Simulation summary

With HSE06 hybrid DFT, we obtain for O-site H (site 1 of 4) in La3GaO6 in Cmc2_1 (site fraction 1/24) a calculated largest eigenvalue gap in the neighborhood of the Fermi level of 3.236 eV, a calculated occupied-unoccupied gap of 1.244 eV, a total spin moment per cell of 1 Bohr magnetons and a largest single-site spin moment (m_max) of 0.102 Bohr magnetons.
Calculations on Y2Sb in P4/nmm with DFT-LDA (remark: doubtful: it includes the strain energy of another functional's geometry) yield a formation energy from the elements of -0.91 eV atom⁻¹.
With DFT (PBEsol), we obtain for a neutral Rh vacancy in YRhAl5 in P4/mmm (56-atom cell, from the pure elements) (remark: doubtful) a formation enthalpy of 3.74 eV.
With PET-OMat-S (machine-learned potential), we obtain for the (100) surface of MgCdZnTe3 in Imm2 (8.9 Å film) a surface formation energy of 0.23 J/m^2.
With DFT (PBEsol), we obtain for V2Cu in Fmmm a volume of 12.3 Å^3/atom.
With PET-OMat-S (machine-learned potential), we obtain for a (001)-oriented surface of uranium dodecaboride in Fm-3m (11.1-Å-thick slab) a surface formation energy of 3.61 J/m^2.
With DFT (PBEsol), we obtain for Co4Ni8Cu in C2/m a formation energy from the elements of 0.02 eV atom⁻¹.
With r2SCAN meta-GGA, we obtain for a neutral Y interstitial in La5YAs6 in C2/m (36-atom cell) a maximum displacement of a host atom from its unrelaxed position of 0.432 angstrom.
Calculations on a (11-20)-oriented surface of BaCuBi in P-6m2 (6.9-Å-thick slab) with r2SCAN+SOC yield an ionisation energy of 3.23 eV.
Calculations on a (100)-oriented surface of YSc2N3 in P4/nmm (8.2-Å-thick slab) with MS-PBEl yield an EA of 2.58 eV.
Calculations on a (010)-oriented surface of SrAuSbTe3 in P2_1/m (4.4-Å-thick slab) with mTASK yield an ionisation energy of 4.96 eV.
Calculations on Mn-site Cr in MnFeCo3Ni3 in Pmmm (site fraction 1/4) with r2SCAN meta-GGA (remark: doubtful: the cells may differ in a second way, such as a distortion that only some of them made, so their differences needn't come from the stated change) yield an energy of substitution of 0.97 eV.
Calculations on a sheet of In2Ga6Se7S in Cm (2-layer) with r2SCAN+D3(BJ) yield a cleavage energy of 0.28 J/m^2.
Calculations on O-site Se in Zn2BiSbO6 in R-3 (site fraction 1/18) with DFT (PBEsol) yield an energy of substitution of 2.62 eV.
Calculations on Ag substituting for Ni in Li2NiCuO4 in P2/m (1 in 4) with BLYP (remark: doubtful: it includes the strain energy of another functional's geometry) yield an energy of substitution of 3.46 eV.
Calculations on Te substituting for Mg in Mg2C in Fm-3m (1 in 32) with GW (G0W0 from HSE06) yield a calculated largest eigenvalue gap in the neighborhood of the Fermi level of 0.929 eV and a calculated occupied-unoccupied gap of 0.929 eV.